Simulation summary

CdZn4Se5 in R3m
functional: r2SCAN with spin–orbit coupling
undoped Seebeck coefficient at 600 K: -843 μV K⁻¹

S5 Se1 Sr6 in C2/m, Se self-interstitial
functional: DD-RSH-CAM
transition level ε(2+/1+) measured from the VBM: 0.41 eV
transition level ε(2+/1+) measured down from the CBM: 3.74 eV
transition level ε(1+/0) measured from the VBM: 0.69 eV
transition level ε(1+/0) measured down from the CBM: 3.45 eV
transition level ε(0/2−) measured from the VBM: 3.85 eV
transition level ε(0/2−) measured down from the CBM: 0.30 eV